Calculated properties

- junction between InP and InAlP (In content 87.5%), strained to InP (001): HSE06 + SOC conduction band discontinuity ΔEc (positive if higher in the second layer) 0.167 eV, valence band discontinuity ΔEv (positive if higher in the first layer) 0.021 eV, calculated Eg(first layer) 1.384 eV, calculated Eg(second layer) 1.573 eV
- Im-3m Fe(100) on Pm-3m ZrRh3(100): r2SCAN+rVV10 work of interfacial separation 5.81 J m⁻², minimum distance across the interface d_min 2.51 Å, ΔΦ (film relative to the substrate) -0.87 eV
- a-HfO₂ with a crystalline Hf₃TiC₄ overlayer, with 2 interfacial O atoms per nm²: r²SCAN (remark: a learned potential made the glass; this method failed its lab check) EWF 3.521 eV
- tetragonal Hf₃Si₂ (100)/B1 ErAs (100) junction: r2SCAN+rVV10 work of interfacial separation 1.75 J m⁻², minimum distance across the interface d_min 2.53 Å, ΔΦ (film relative to the substrate) -0.60 eV
- junction between InGaN (In content 12.5%) and GaN, strained to ZnO (101̄0): HSE06 + SOC conduction band discontinuity ΔEc (positive if higher in the second layer) 0.275 eV, calculated Eg(first layer) 2.746 eV, calculated Eg(second layer) 3.047 eV
- hexagonal InN (101̄0)/cubic SrTiO₃ (100) heterojunction: r2SCAN+rVV10 with HSE06 band edges (remark: this method missed its lab check) valence band discontinuity ΔEv (positive if higher in the film) 0.69 eV, conduction band discontinuity ΔEc (positive if higher in the film) -1.96 eV
- body-centered cubic Na (110)/cubic Mo₃Si (110) junction: r2SCAN+rVV10 work of interfacial separation 1.43 J m⁻², minimum distance across the interface d_min 3.07 Å, ΔΦ (film relative to the substrate) -1.03 eV
- Ho on InAs(001): r2SCAN with HSE06 band edges (remark: this method failed a lab check: a barrier's change between two contacts on one III–V crystal; this method failed a lab check: a barrier's change between two nitrides or other such compounds on Si or Ge; 4f levels left out) electron barrier height -0.42 eV, hole barrier height 0.67 eV
- monolayer BiOBr on Al(100): r2SCAN+rVV10 work of adhesion W_adh for rigid separation 0.268 J m⁻², vertical distance between the monolayer and the surface 3.495 Å, contact work function 4.311 eV, ΔE_vac on adding the sheet 0.185 eV
- Pnma IrSi(011) on R3m InSe(0001): r2SCAN+rVV10 with HSE06 band edges (remark: this method failed a lab check: a barrier's change between two metals on one substrate) electron barrier height -0.20 eV, hole barrier height 1.32 eV
- a-ZrO₂ with a Zn₃Si overlayer: r2SCAN with HSE06 band edges (remark: a learned potential made the glass; doubtful) hole barrier height 3.967 eV
- rock-salt NbN (100)/orthorhombic SrSi₆N₈ (100) junction: r2SCAN+rVV10 (remark: this method failed a lab check: work of separation) work of interfacial separation 1.96 J m⁻²
- a-SiO₂ with an Al₃Cu overlayer: r2SCAN with HSE06 band edges (remark: a learned potential made the glass; doubtful) hole barrier height 5.476 eV
- tetragonal Hf₃Ge₂ (110) deposited on GaSe (0001) (P6₃/mmc): r2SCAN+rVV10 with HSE06 band edges (remark: this method failed a lab check: a barrier's change between two metals on one substrate) electron barrier height 1.37 eV, hole barrier height 0.42 eV
- a-Al₂O₃ with a Pt₃Lu overlayer: r²SCAN (remark: a learned potential made the glass) separated-electrode WF 4.078 eV, work of adhesion Wad for rigid separation 1.645 J m⁻²
- a-HfO₂ with an IrMo overlayer: r²SCAN (remark: a learned potential made the glass) separated-electrode WF 4.252 eV, work of adhesion Wad for rigid separation 2.703 J m⁻²